Computed values

The band of the symmetric Si-C stretch of CH3 bonded to Si (one mode per cell) at the reacting site after the step O-H* + SiMe3(NMe2) → O-SiMe3* + HNMe2 on GaAs(110) fully covered with Ga–OH and As–H groups (one adsorbate per top-layer Ga or As) (1.4 nm² cell) was studied in DFT (PBEsol) (remark: the product may have lower forms), where its harmonic frequency equals 614 cm^-1.
An O atom (bonded to 4 Zn; 3.37 Å from the defect) at an O vacancy holding one H (charge +1; as H on metal; the missing O was bonded to 1 Ga and 3 Zn; nearest metals Zn at 1.9 Å, Zn at 1.9 Å, Ga at 2.0 Å, Zn at 2.4 Å and Zn at 3.7 Å) in amorphous Ga-Zn oxide (Ga:Zn = 1:1) was studied in LAK on r2SCAN geometries (remark: such values missed their lab check; a learned potential made the glass), where its nuclear quadrupole coupling constant C_Q of ¹⁷O equals -2.59 MHz.